Calculated properties

At the r2SCAN level, gadolinium bismuth rhodium oxide (Gd3BiRh4O14) [#166] shows a magnetisation of 1.02 T and a spin polarisation at Fermi level of -30 %. At the r²SCAN+rVV10 level, lithium uranium neptunium selenide (LiUNpSe4) [#74] shows a magnetisation of 0.34 T and a spin polarisation at Fermi level of 100 %. According to r²SCAN+rVV10, cesium cerium bismuth selenide (Cs3CeBi2Se6) [#12] has a magnetisation of 0.029 T. According to r2SCAN, YRuZn4 [F-43m] has a magnetisation of 0.041 T and a spin polarisation at Fermi level of 1 %. According to r2SCAN, strontium plutonium nickel phosphide (SrPuNi2P2) [#164] has a magnetisation of 0.50 T and a spin polarisation at Fermi level of 72 %. According to r2SCAN, cesium rubidium zinc fluoride (CsRb2ZnF6) [#14] has a magnetisation of 0.060 T and a spin polarisation at Fermi level of -100 %. At the r2SCAN level, barium yttrium tin oxide (Ba2YSnO6) [#225] shows a magnetisation of 0.075 T and a spin polarisation at Fermi level of -99 %. According to r2SCAN, SrCaNi2As2 [P-3m1] has a magnetisation of 0.038 T and a spin polarisation at Fermi level of -37 %.